First-principles data

DFT (PBEsol) run on Mg3S2Se4Zn3 [P3m1, trigonal] finished: E_form = -1.00 eV/atom
DFT (PBEsol) run on AlO8Sc3Zn2 [R-3m, rhombohedral] finished: E_form = -2.90 eV/atom
DFT-LDA run on Bi2Hf [Pnma, orthorhombic] (remark: doubtful: it includes the strain energy of another functional's geometry) finished: E_form = -0.12 eV/atom
r2SCAN meta-GGA run on Co4Ge4Zr3 [Immm, orthorhombic] finished: E_form = -0.60 eV/atom
optB88-vdW run on ordered Hf0.8Zr0.2S1.8Te0.2 [P3m1, trigonal] (remark: doubtful: it includes the strain energy of another functional's geometry) finished: E_form = -1.74 eV/atom
LAK run on MoS4Sr [I41/amd, tetragonal] finished: E_form = -1.25 eV/atom
RPA@r²SCAN run on AlMoNb2 [Fm-3m, cubic] (remark: doubtful: it includes the strain energy of another functional's geometry) finished: E_form = -0.10 eV/atom
PET-MAD-S 1.6 (machine-learned potential) run on Cu3Sc3Se8Si [P-4, tetragonal] finished: E_form = -1.00 eV/atom
DFT (PBEsol) run on GeSn4S2Te3 [I4/mmm] finished: E_form = -0.25 eV/atom
r2SCAN meta-GGA run on Mg2O7Sb2 [P-1, triclinic] (remark: doubtful) finished: E_form = -2.13 eV/atom
r2SCAN meta-GGA run on NiOsPtRh [Pmmm, orthorhombic] finished: E_form = 0.17 eV/atom
DFT (PBEsol) run on Al4Ca2Ga3Li [P-4m2, tetragonal] finished: E_form = -0.32 eV/atom